According to RPBE, Sb at the Σ9 (221)[1-10] symmetric tilt grain boundary in fcc Cu (one solute atom per 0.77 nm²) (remark: only its sign in r2SCAN was checked against measurements) has a Rice-Wang change in the work of separation per solute atom (negative if embrittling) (solute left where the cleavage finds it) of -1.03 eV.

At the DFT-PBEsol level, O solute at the Σ11 (332)/[1-10] symmetrical tilt grain boundary of bcc Mo (1 solute atom per 0.93 nm²) (remark: only its sign in r2SCAN was checked against measurements) shows a Rice-Wang change in the work of separation per solute atom (negative if embrittling) (solute at its most stable site on either fracture surface) of -1.20 eV.